Simulation summary

Q: What does r2SCAN+rVV10 give for a substitutionally disordered alloy of PbSeS (S content 75.6%) (Fm3̄m)?
A: The heat of mixing is 4.3 meV atom⁻¹, the interaction parameter Ω is 0.046 eV per shared site, the theoretical density is 7.74 g/cc and the departure of the cell volume from Vegard's law (positive if larger) is 0.1 %.

Task: estimate the r2SCAN result for a substitutionally disordered alloy of V₀.₂₅Al₀.₇₅B₂ (P6/mmm).
Answer: heat of mixing 17.9 meV atom⁻¹, interaction parameter Ω 0.287 eV per shared site, theoretical density 3.68 g/cc and departure of the cell volume from Vegard's law (positive if larger) -0.7 %

Task: estimate the r2SCAN result for a substitutionally disordered alloy of Mo₃Si₀.₅Ga₀.₅ (Pm3̄n).
Answer: heat of mixing -2.3 meV atom⁻¹, interaction parameter Ω -0.036 eV per shared site, theoretical density 9.44 g/cc and departure of the cell volume from Vegard's law (positive if larger) 0.0 %

Q: What does r2SCAN give for a substitutionally disordered alloy of GaN₀.₉₆₇P₀.₀₃₃ (P6₃mc)?
A: The heat of mixing is 32.4 meV atom⁻¹, the interaction parameter Ω is 2.008 eV per shared site, the theoretical density is 6.03 g/cc and the departure of the cell volume from Vegard's law (positive if larger) is 0.0 %.

Task: estimate the r2SCAN result for a substitutionally disordered alloy of ZnGeAsP (I4̄2d).
Answer: heat of mixing 5.8 meV atom⁻¹, interaction parameter Ω 0.047 eV per shared site, theoretical density 4.78 g/cc and departure of the cell volume from Vegard's law (positive if larger) -0.1 %

Q: What does r2SCAN+rVV10 give for a substitutionally disordered alloy of In₀.₈₇₅Mo₀.₁₂₅P (F4̄3m)?
A: The heat of mixing is 57.0 meV atom⁻¹, the interaction parameter Ω is 1.043 eV per shared site, the net spin moment m_s is 0.00 μB/atom, the theoretical density is 4.79 g/cc and the departure of the cell volume from Vegard's law (positive if larger) is 0.5 %.

Q: What does r2SCAN give for a substitutionally disordered alloy of Cu₂Cd₀.₇₅Zn₀.₂₅GeS₄ (Pmn2₁)?
A: The heat of mixing is 2.4 meV atom⁻¹, the interaction parameter Ω is 0.101 eV per shared site, the theoretical density is 4.57 g/cc and the departure of the cell volume from Vegard's law (positive if larger) is 0.0 %.

Task: estimate the r2SCAN result for a substitutionally disordered alloy of SrSi₀.₂₅Ge₀.₇₅O₃ (C2/c).
Answer: heat of mixing 2.5 meV atom⁻¹, interaction parameter Ω 0.066 eV per shared site, theoretical density 4.17 g/cc and departure of the cell volume from Vegard's law (positive if larger) 0.1 %

Q: What does r2SCAN give for a substitutionally disordered alloy of La₀.₅Mg₀.₅CoGe (P4/nmm)?
A: The heat of mixing is 38.9 meV atom⁻¹, the interaction parameter Ω is 0.467 eV per shared site, the net spin moment m_s is 0.00 μB/atom, the theoretical density is 6.41 g/cc and the departure of the cell volume from Vegard's law (positive if larger) is 2.3 %.

Q: What does r2SCAN+U give for a substitutionally disordered alloy of (V₀.₈₇₅In₀.₁₂₅)₂O₃ (C2/c)?
A: The heat of mixing is 23.8 meV atom⁻¹, the interaction parameter Ω is 0.544 eV per shared site, the theoretical density is 5.26 g/cc and the departure of the cell volume from Vegard's law (positive if larger) is 0.1 %.

Q: What does r2SCAN give for a random alloy of Lu0.7Sc1.3Si2O7 (C2/m)?
A: The heat of mixing is 3.1 meV atom⁻¹, the interaction parameter Ω is 0.075 eV per shared site, the theoretical density is 4.45 g/cc and the departure of the cell volume from Vegard's law (positive if larger) is -0.1 %.

Q: What does r2SCAN+rVV10 give for a substitutionally disordered alloy of CuGa(Te₀.₁₀₄Se₀.₈₉₆)₂ (I4̄2d)?
A: The heat of mixing is 7.4 meV atom⁻¹, the interaction parameter Ω is 0.158 eV per shared site, the theoretical density is 5.67 g/cc and the departure of the cell volume from Vegard's law (positive if larger) is 0.0 %.

Task: estimate the r2SCAN+rVV10 result for a substitutionally disordered alloy of AgAl(Te₀.₃₇₅S₀.₆₂₅)₂ (I4̄2d).
Answer: heat of mixing 38.4 meV atom⁻¹, interaction parameter Ω 0.328 eV per shared site, theoretical density 4.67 g/cc and departure of the cell volume from Vegard's law (positive if larger) -0.4 %

Q: What does r2SCAN+rVV10 give for a substitutionally disordered alloy of Cu₂CdGeTe₃Se (I4̄2m)?
A: The heat of mixing is 10.3 meV atom⁻¹, the interaction parameter Ω is 0.110 eV per shared site, the theoretical density is 6.00 g/cc and the departure of the cell volume from Vegard's law (positive if larger) is 0.0 %.

Q: What does r2SCAN give for a random alloy of Al0.933Ru0.067P (F-43m)?
A: The heat of mixing is 52.8 meV atom⁻¹, the interaction parameter Ω is 1.698 eV per shared site, the net spin moment m_s is 0.00 μB/atom, the theoretical density is 2.56 g/cc and the departure of the cell volume from Vegard's law (positive if larger) is 0.3 %.

Q: What does r2SCAN+U give for a substitutionally disordered alloy of GdTi₀.₁₂₅Ga₀.₈₇₅O₃ (Pnma)?
A: The heat of mixing is 2.5 meV atom⁻¹, the interaction parameter Ω is 0.113 eV per shared site, the net spin moment m_s is 1.37 μB/atom, the theoretical density is 7.99 g/cc and the departure of the cell volume from Vegard's law (positive if larger) is 0.1 %.

Q: What does r2SCAN give for a substitutionally disordered alloy of Ti₃Al₀.₇₅Si₀.₂₅C₂ (P6₃/mmc)?
A: The heat of mixing is -0.3 meV atom⁻¹, the interaction parameter Ω is -0.011 eV per shared site, the theoretical density is 4.32 g/cc and the departure of the cell volume from Vegard's law (positive if larger) is -0.1 %.

Task: estimate the r2SCAN result for a substitutionally disordered alloy of Hf₂.₂₅Ti₀.₇₅Ni₂₀B₆ (Fm3̄m).
Answer: heat of mixing 0.7 meV atom⁻¹, interaction parameter Ω 0.038 eV per shared site, theoretical density 9.52 g/cc and departure of the cell volume from Vegard's law (positive if larger) 0.0 %

Q: What does r2SCAN give for a substitutionally disordered alloy of Ti₁.₂₅Sc₃.₇₅Ge₃ (P6₃/mcm)?
A: The heat of mixing is 48.4 meV atom⁻¹, the interaction parameter Ω is 0.413 eV per shared site, the theoretical density is 4.87 g/cc and the departure of the cell volume from Vegard's law (positive if larger) is -0.2 %.

Task: estimate the r2SCAN+rVV10 result for a substitutionally disordered alloy of (Sb₀.₆₂₅Rh₀.₃₇₅)₂Se₃ (P1) (remark: The cell didn't keep the structure that is given, since its atoms moved up to 1.3 Å from their sites, so its values are those of a distorted form).
Answer: heat of mixing -18.8 meV atom⁻¹, interaction parameter Ω -0.200 eV per shared site, net spin moment m_s 0.00 μB/atom, theoretical density 6.40 g/cc and departure of the cell volume from Vegard's law (positive if larger) -2.8 %

Q: What does r2SCAN give for a substitutionally disordered alloy of (Co₀.₂₅Cr₀.₇₅)₂B (I4/mcm)?
A: The heat of mixing is 26.2 meV atom⁻¹, the interaction parameter Ω is 0.210 eV per shared site, the net spin moment m_s is 0.27 μB/atom, the theoretical density is 7.10 g/cc and the departure of the cell volume from Vegard's law (positive if larger) is 1.7 %.

Q: What does r2SCAN+U give for a substitutionally disordered alloy of Zn₀.₅Mn₀.₅V₂O₄ (I4₁/a)?
A: The heat of mixing is 1.6 meV atom⁻¹, the interaction parameter Ω is 0.045 eV per shared site, the theoretical density is 4.94 g/cc and the departure of the cell volume from Vegard's law (positive if larger) is 0.1 %.

Task: estimate the r2SCAN result for a substitutionally disordered alloy of AgGa₀.₂₃₃Rh₀.₇₆₇O₂ (R3̄m).
Answer: heat of mixing -7.0 meV atom⁻¹, interaction parameter Ω -0.156 eV per shared site, theoretical density 7.76 g/cc and departure of the cell volume from Vegard's law (positive if larger) 0.0 %

Task: estimate the r2SCAN+rVV10 result for a substitutionally disordered alloy of CdSSe (Se content 50%) (P6₃mc).
Answer: heat of mixing 4.0 meV atom⁻¹, interaction parameter Ω 0.032 eV per shared site, theoretical density 5.23 g/cc and departure of the cell volume from Vegard's law (positive if larger) -0.1 %

Q: What does r2SCAN give for a substitutionally disordered alloy of Hf₀.₅Zr₀.₅O₂ (Pbca)?
A: The heat of mixing is 0.4 meV atom⁻¹, the interaction parameter Ω is 0.005 eV per shared site, the theoretical density is 8.27 g/cc and the departure of the cell volume from Vegard's law (positive if larger) is 0.0 %.

Q: What does r2SCAN give for a substitutionally disordered alloy of ZrIr₀.₇₅Mn₀.₂₅Ge (Pnma)?
A: The heat of mixing is 5.5 meV atom⁻¹, the interaction parameter Ω is 0.088 eV per shared site, the theoretical density is 10.6 g/cc and the departure of the cell volume from Vegard's law (positive if larger) is -0.3 %.

Q: What does r2SCAN give for a random alloy of Zr2.25Rh0.75N4 (Pnma)?
A: The heat of mixing is 74.7 meV atom⁻¹, the interaction parameter Ω is 0.930 eV per shared site, the net spin moment m_s is 0.04 μB/atom, the theoretical density is 6.75 g/cc and the departure of the cell volume from Vegard's law (positive if larger) is -0.1 %.

Q: What does r2SCAN+rVV10 give for a substitutionally disordered alloy of SnSeTe (Te content 50%) (Pnma)?
A: The heat of mixing is 11.5 meV atom⁻¹, the interaction parameter Ω is 0.092 eV per shared site, the theoretical density is 6.17 g/cc and the departure of the cell volume from Vegard's law (positive if larger) is 0.8 %.

Task: estimate the r2SCAN result for a substitutionally disordered alloy of AgIn₀.₂₅As₀.₇₅Se₂ (R3̄m) (remark: The cell didn't keep the structure that is given, since it was strained by 4%, so its values are those of a distorted form).
Answer: heat of mixing -26.8 meV atom⁻¹, interaction parameter Ω -0.572 eV per shared site, theoretical density 6.26 g/cc and departure of the cell volume from Vegard's law (positive if larger) 7.3 %

Q: What does r2SCAN give for a random alloy of Hf0.733Zr0.267N (Fm-3m)?
A: The heat of mixing is -4.6 meV atom⁻¹, the interaction parameter Ω is -0.047 eV per shared site, the theoretical density is 11.99 g/cc and the departure of the cell volume from Vegard's law (positive if larger) is 0.1 %.

Q: What does r2SCAN give for a substitutionally disordered alloy of TaVC (P3̄m1)?
A: The heat of mixing is 52.8 meV atom⁻¹, the interaction parameter Ω is 0.317 eV per shared site, the theoretical density is 10.89 g/cc and the departure of the cell volume from Vegard's law (positive if larger) is 1.5 %.

Task: estimate the r2SCAN+U result for a substitutionally disordered alloy of BaCo₀.₅Mg₀.₅F₄ (P1).
Answer: heat of mixing 0.6 meV atom⁻¹, interaction parameter Ω 0.014 eV per shared site, net spin moment m_s 0.00 μB/atom, theoretical density 4.79 g/cc and departure of the cell volume from Vegard's law (positive if larger) 0.1 %